Computed values

Within r2SCAN+rVV10, one HCl molecule in a-SiO2 with OH:Si = 1:6 (Si36O75H6 cell) (at one cell's lowest site, centred 2.8 Å from the nearest atom of the undisturbed glass, closest contact H to O 1.86 Å) (remark: not checked against measurements; the glass is a bond-switching model) is found to have a solution energy (relative to the free gas, negative if bound) of -0.47 eV and a solution-energy zero-point correction ΔE_ZPE of 0.06 eV.